First-principles data

With r2SCAN-D4//PBE0-D3(BJ), we obtain for the gas-phase reaction HfCl3(NH2) → HfCl2(NH2) + Cl (remark: not checked against measurements) a BDE_298 of 506.8 kJ mol⁻¹.
With r2SCAN-D4//PBE0-D3(BJ), we obtain for the gas-phase reaction BMe3(OH2) → BMe3 + H2O (remark: this method missed its lab check) a BDE_298 of 9.1 kJ mol⁻¹.
With r2SCAN-D4//PBE0-D3(BJ), we obtain for the gas-phase reaction Ti(C5Me5)H3 → Ti(C5Me5)H2 + H (remark: not checked against measurements; a structure keeps a stray imaginary mode) a BDE_298 of 256.5 kJ mol⁻¹.
With ωB97M(2)//PBE0-D3(BJ), we obtain for the gas-phase reaction ZnMe(NHiPr) → ZnMe + NHiPr (remark: not checked against measurements) a BDE_298 of 337.1 kJ mol⁻¹.
Calculations on the gas-phase reaction SiH2Br2 → SiHBr2 + H with ωB97M(2)//PBE0-D3(BJ) yield a BDE_298 of 377.6 kJ mol⁻¹.
Calculations on the gas-phase reaction AlMe2(NHMe) → AlMe2 + NHMe with CCSD(T)//PBE0-D3(BJ) (remark: not checked against measurements) yield a BDE_298 of 427.9 kJ mol⁻¹.
With r2SCAN-D4//PBE0-D3(BJ), we obtain for the gas-phase reaction SiCl4(PH3) → SiCl4 + PH3 (remark: not checked against measurements; a ligand is only loosely held) a BDE_298 of 1.9 kJ mol⁻¹.
With CCSD(T)//PBE0-D3(BJ), we obtain for the gas-phase reaction B(NHMe)3 → B(NHMe)2 + NHMe (remark: not checked against measurements) a BDE_298 of 491.0 kJ mol⁻¹.
With PBE0-D3(BJ), we obtain for the gas-phase reaction MoPhF5 → MoF5 + Ph (remark: not checked against measurements) a BDE_298 of 138.0 kJ mol⁻¹ and a ΔrS(298 K, 1 bar) of 190 J/(mol K).
Calculations on the gas-phase reaction Zr(NMe2)3(NEt2) → Zr(NMe2)2(NEt2) + NMe2 with ωB97M-V//PBE0-D3(BJ) (remark: not checked against measurements) yield a BDE_298 of 373.2 kJ mol⁻¹, a Δ_rG (298 K, 1 bar) of 316 kJ mol⁻¹, a Δ_rG (500 K, 1 bar) of 275 kJ mol⁻¹ and a Δ_rG (700 K, 1 bar) of 235 kJ mol⁻¹.
Calculations on the gas-phase reaction TiFCl3 → TiFCl2 + Cl with ωB97M(2)//PBE0-D3(BJ) yield a BDE_298 of 378.5 kJ mol⁻¹.
With PBE0-D3(BJ), we obtain for the gas-phase reaction Bi(vinyl)3 → Bi(vinyl)2 + vinyl (remark: not checked against measurements) a BDE_298 of 227.5 kJ mol⁻¹ and a ΔrS(298 K, 1 bar) of 184 J/(mol K).
With r2SCAN-D4//PBE0-D3(BJ), we obtain for the gas-phase reaction BPh3 → BPh2 + Ph (remark: not checked against measurements) a BDE_298 of 450.0 kJ mol⁻¹.
Calculations on the gas-phase reaction ZrCp(OiPr)3 → ZrCp(OiPr)2 + OiPr with r2SCAN-D4//PBE0-D3(BJ) (remark: not checked against measurements) yield a BDE_298 of 431.6 kJ mol⁻¹.
With ωB97M(2)//PBE0-D3(BJ), we obtain for the gas-phase reaction NbF5(OMe2) → NbF5 + Me2O (remark: not checked against measurements) a BDE_298 of 100.0 kJ mol⁻¹.
With r2SCAN-D4//PBE0-D3(BJ), we obtain for the gas-phase reaction Ge(SiCl3)Cl3 → GeCl3 + SiCl3 a BDE_298 of 257.4 kJ mol⁻¹.
With ωB97M-V//PBE0-D3(BJ), we obtain for the gas-phase reaction CoCl2(tmeda) → CoCl2 + tmeda (tmeda: tetramethylethylenediamine) (remark: not checked against measurements; unsure, as CCSD(T) disagrees) a BDE_298 of 213.7 kJ mol⁻¹, a Δ_rG (298 K, 1 bar) of 162 kJ mol⁻¹, a Δ_rG (500 K, 1 bar) of 127 kJ mol⁻¹ and a Δ_rG (700 K, 1 bar) of 92 kJ mol⁻¹.
With ωB97M-V//PBE0-D3(BJ), we obtain for the gas-phase reaction GeCl3(NH2) → GeCl3 + NH2 (remark: not checked against measurements) a BDE_298 of 347.5 kJ mol⁻¹, a Δ_rG (298 K, 1 bar) of 301 kJ mol⁻¹, a Δ_rG (500 K, 1 bar) of 269 kJ mol⁻¹ and a Δ_rG (700 K, 1 bar) of 237 kJ mol⁻¹.
With PBE0-D3(BJ), we obtain for the gas-phase reaction GaCpMe2 → GaMe2 + Cp (remark: not checked against measurements) a BDE_298 of 285.9 kJ mol⁻¹ and a ΔrS(298 K, 1 bar) of 194 J/(mol K).
Calculations on the gas-phase reaction NbF5(PMe3) → NbF5 + PMe3 with ωB97M(2)//PBE0-D3(BJ) (remark: not checked against measurements) yield a BDE_298 of 111.6 kJ mol⁻¹.
Calculations on the gas-phase reaction PbBr2 → PbBr + Br with ωB97M-V//PBE0-D3(BJ) (remark: spin-orbit coupling is treated only roughly) yield a BDE_298 of 263.6 kJ mol⁻¹, a Δ_rG (298 K, 1 bar) of 230 kJ mol⁻¹, a Δ_rG (500 K, 1 bar) of 206 kJ mol⁻¹ and a Δ_rG (700 K, 1 bar) of 182 kJ mol⁻¹.
Calculations on the gas-phase reaction NbCl5(NH3) → NbCl5 + NH3 with CCSD(T)//PBE0-D3(BJ) (remark: not checked against measurements) yield a BDE_298 of 107.2 kJ mol⁻¹.
With ωB97M(2)//PBE0-D3(BJ), we obtain for the gas-phase reaction BCl(NH2)2 → BCl(NH2) + NH2 (remark: not checked against measurements) a BDE_298 of 543.5 kJ mol⁻¹.
Calculations on the gas-phase reaction Co(MeCp)(cod) → Co(cod) + MeCp (cod: 1,5-cyclooctadiene) with ωB97M-V//PBE0-D3(BJ) (remark: not checked against measurements; unsure, as CCSD(T) disagrees; spin-contaminated) yield a BDE_298 of 376.4 kJ mol⁻¹, a Δ_rG (298 K, 1 bar) of 310 kJ mol⁻¹, a Δ_rG (500 K, 1 bar) of 264 kJ mol⁻¹ and a Δ_rG (700 K, 1 bar) of 219 kJ mol⁻¹.